We ran DFT (r2SCAN) on Ti2NiBe3 (R-3m) and found that its enthalpy of formation is -0.32 eV/atom.